Calculated properties

With DFT-r2SCAN, we obtain for K3NaCr2O8 [C2/c] an electron density of states mass of 7.2 m_e, an effective density of conduction states at 300 K of 4.8e+20 per cm³, a distance to the next conduction band of 0.01 eV, a hole mass of 10 m_e, a hole density of states mass of 16 m_e and an effective density of valence states at 300 K of 1.6e+21 per cm³. With DFT-r2SCAN, we obtain for Na$_2$GePoO$_6$ [P$\bar{3}$1c] an electron density of states mass of 0.53 m_e, an effective density of conduction states at 300 K of 9.8e+18 per cm³, a distance to the next conduction band of 0.33 eV, a hole mass of 17 m_e, a hole density of states mass of 31 m_e and an effective density of valence states at 300 K of 4.3e+21 per cm³. With r2SCAN+U+rVV10, we obtain for VBr$_2$·2H$_2$O [C2/m] an electron density of states mass of 3.6 m_e, an effective density of conduction states at 300 K of 1.7e+20 per cm³, a distance to the next conduction band of its spin of 0.61 eV, a hole mass of 46 m_e, a hole density of states mass of 18 m_e and an effective density of valence states at 300 K of 1.9e+21 per cm³. With DFT-r2SCAN, we obtain for CsAg(BF$_4$)$_2$ [R$\bar{3}$] an electron density of states mass of 0.85 m_e, an effective density of conduction states at 300 K of 2e+19 per cm³, a distance to the next conduction band of 2.65 eV, a hole density of states mass of 46 m_e, an effective density of valence states at 300 K of 7.7e+21 per cm³ and a distance to the next valence band of 0.00 eV. With r2SCAN+rVV10, we obtain for Hg$_3$ZrS$_2$Cl$_6$ [P$\bar{3}$m1] an electron density of states mass of 2.7 m_e, an effective density of conduction states at 300 K of 1.1e+20 per cm³, a distance to the next conduction band of 0.47 eV, a hole mass of 1.7 m_e, a hole density of states mass of 4.1 m_e and an effective density of valence states at 300 K of 2.1e+20 per cm³. With r2SCAN+rVV10, we obtain for Tl$_2$PbHgCl$_4$ [C2/m] an electron density of states mass of 0.64 m_e, an effective density of conduction states at 300 K of 1.3e+19 per cm³, a distance to the next conduction band of 1.05 eV, a hole mass of 0.55 m_e, a hole density of states mass of 0.57 m_e and an effective density of valence states at 300 K of 1.1e+19 per cm³. With DFT-r2SCAN, we obtain for BaVTeO6 [P-31c] an electron density of states mass of 18 m_e, an effective density of conduction states at 300 K of 2e+21 per cm³, a distance to the next conduction band of its spin of 0.00 eV, a hole mass of 6.6 m_e, a hole density of states mass of 9.2 m_e and an effective density of valence states at 300 K of 7e+20 per cm³. Calculations on C$_8$H$_3$F$_2$NO [P2$_1$2$_1$2$_1$] with r2SCAN+rVV10 yield an electron density of states mass of 9.3 m_e, an effective density of conduction states at 300 K of 7.1e+20 per cm³, a distance to the next conduction band of 0.00 eV, a hole mass of 10 m_e, a hole density of states mass of 7.0 m_e and an effective density of valence states at 300 K of 4.7e+20 per cm³.